An O atom (bonded to 2 In and 2 Zn; 2.64 Å from the defect) at an O vacancy holding two H (charge 0; as two H on metals; the missing O was bonded to 3 In and 1 Zn; nearest metals Zn at 1.9 Å, In at 2.1 Å, In at 2.2 Å, In at 2.7 Å and Zn at 3.2 Å) in amorphous In-Zn oxide (In:Zn = 1:1) was studied in LAK on r2SCAN geometries (remark: such values missed their lab check; a learned potential made the glass), where its quadrupole coupling C_Q of ¹⁷O equals 1.99 MHz.
Within r2SCAN+rVV10, lone Ni adatom on a suspended 1H-MoS2 sheet, one layer thick, with a 21.8° tilt boundary of pentagons and heptagons with Mo-Mo bonds (at the transition state for passing through) is found to have a deformation energy of the sheet of 0.86 eV.
One impact of a neutral 25 eV Ar atom on rearranged form of amorphous SiO2 with F (incident along the normal, aimed at a point 0.1 Å from the middle of the widest gap between the top atoms, on a line that passes 1.84 Å from F 0.5 Å below the top and 1.56 Å from O 1.2 Å below the top, slab at 0 K, at the moment of the greatest force on the projectile) was studied in RPBE on r2SCAN geometries (remark: not checked against measurements; one trajectory, not a mean; a learned potential made the glass), where its potential energy (relative to the slab at rest and the projectile far away) equals 12.96 eV.
Within r2SCAN on r2SCAN+rVV10 geometries, a surface O atom (bonded to H and 2 Zr; 0.1 Å above the adsorbate-free surface's top heavy atom) beside reacted H2O2 (split into HO2 (on Zr) and H (on O)) on pristine (-111) facet of m-ZrO2 (coverage 0.75 per nm²) (remark: other products may be lower) is found to have a Bader charge of O (ground state) of -1.32 e and a Bader charge of O (with the core hole, counting its charge) of -0.87 e.